{"compound": "MgCdW2O6", "space_group": "#31", "method": "DFT (PBEsol)", "volume [Å³ per atom]": 10.8}